- RbS3YZn (Cmcm): r2SCAN+rVV10 formation energy per atom -1.77 eV per atom
- ThZn4 (I4/mmm): r2SCAN+rVV10 formation energy per atom -0.33 eV per atom
- AgO3TeTl (Iba2): r2SCAN+rVV10 formation energy per atom -0.84 eV per atom
- Al2NaSe4Tl (I422): r2SCAN+rVV10 formation energy per atom -1.03 eV per atom